Calculated properties

Calculations on a vacancy–hydrogen defect pair (V_Y–H_i) in cubic yttria in Ia-3 (charge -1, spin 1/2, on the Y site with 6 O at a mean 2.28 Å, about C1 symmetry, nucleus: Y with 6 O at 2.19 to 2.31 Å, 2.29 Å from the atom with the most spin) with DD-PBE0 on HSE06 geometries (remark: this charge is never the stable one; the isotropic part lacks core polarization) yield a ⁸⁹Y Fermi contact coupling a_iso of 7.68 MHz and an Y-89 axial HFCC b (A∥ = a_iso + 2b) of 0.20 MHz.